* triclinic Au5Zn5Ga2 [P-1]: r2SCAN closest Au–Ga contact distance 2.60 Å, closest Au–Zn contact distance 2.64 Å
* monoclinic K2MoO2(P2O7) [C2/c]: r2SCAN closest P–O contact distance 1.49 Å, closest Mo–O contact distance 1.70 Å, closest K–O contact distance 2.67 Å